According to PBEsol on rescaled r2SCAN geometries, a free-standing 0.64 nm thick (110) film of IrAl (No. 221) (3 atomic layers, with 7.9 F atoms/nm² adsorbed in an ordered layer on the top face) (remark: this method missed its lab check on elements' work functions) has a work function (mean of the top and bottom faces) of 5.64 eV.
At the rev-vdW-DF2 level, an adlayer of NiCp on Ni/Si-terminated NiSi(111) (1.54 nm² cell) (remark: a forced packing, past saturation) shows a work function (5.2 per nm²) of 4.71 eV and a mean Bader charge per adsorbate (5.2 per nm²) of -0.19 e.
At the rev-vdW-DF2 level, the SiH3-covered Si-terminated (10-11) surface of hexagonal MoSi2 (1.07 nm² cell) (remark: the surface itself rearranges; at best metastable in rev-vdW-DF2) shows a work function (7.5 per nm²) of 4.70 eV, a mean Bader charge per adsorbate (7.5 per nm²) of 0.01 e, a work function (8.4 per nm²) of 4.63 eV and a mean Bader charge per adsorbate (8.4 per nm²) of -0.02 e.
At the rev-vdW-DF2//r2SCAN+rVV10 level, bare cubic TaN(100) (0.77 nm² cell) shows a work function of 3.52 eV.
According to PBEsol on rescaled r2SCAN geometries, a free-standing 0.63 nm diameter [110] nanowire of Cu (No. 225) (7 atoms per repeat) (remark: this method missed its lab check on elements' work functions) has a work function of 4.58 eV.
At the rev-vdW-DF2 level, Co/Si-terminated CoSi2(110) with an adlayer of H atoms (1.21 nm² cell) shows a work function (9.9 per nm²) of 4.88 eV, a mean Bader charge per adsorbate (9.9 per nm²) of -0.45 e, a work function (12.4 per nm²) of 4.86 eV, a mean Bader charge per adsorbate (12.4 per nm²) of -0.48 e, a work function (14.8 per nm²) of 4.86 eV and a mean Bader charge per adsorbate (14.8 per nm²) of -0.48 e.
According to RPBE on rescaled PBEsol geometries, a free-standing 0.71 nm thick (100) film of CoAl (No. 221) (5 atomic layers, both faces Al-terminated) (remark: this method missed its lab check on elements' work functions) has a work function of 3.46 eV.
According to RPBE//r2SCAN+rVV10, initially clean W(110) after adsorption of 3.5 H atoms per nm² (0.85 nm² cell) (remark: r2SCAN+rVV10 missed its lab check on level shifts) has a work function of 4.57 eV and a change in work function from the unmodified surface of -0.08 eV.